According to r2SCAN+rVV10, La3GdO (Pm-3m) has a shear modulus of 28.6 GPa, a Young's modulus of 72.0 GPa, a Poisson ratio of 0.26, a density of 7.08 g/cm³, a hydrostatic bulk modulus of 50.0 GPa and a universal anisotropy index of 0.52.
According to DFT (r2SCAN), Ga$_{4}$Mg$_{7}$ (P$\bar{6}$m2) has a shear modulus of 31.7 GPa, a Young's modulus of 78.9 GPa, a Poisson ratio of 0.25, a density of 3.39 g/cm³, a hydrostatic bulk modulus of 51.1 GPa and a universal anisotropy index of 0.27.
According to DFT (r2SCAN), In$_{7}$Au$_{4}$Mg$_{3}$ (C2/m) has a shear modulus of 14.0 GPa, a Young's modulus of 39.0 GPa, a Poisson ratio of 0.39, a density of 8.88 g/cm³, a hydrostatic bulk modulus of 57.2 GPa and a universal anisotropy index of 0.58.
According to DFT (r2SCAN), ZnRu$_{4}$Ti$_{5}$ (P4/mmm) has a shear modulus of 105 GPa, a Young's modulus of 269 GPa, a Poisson ratio of 0.28, a density of 8.08 g/cm³, a hydrostatic bulk modulus of 200 GPa and a universal anisotropy index of 0.13.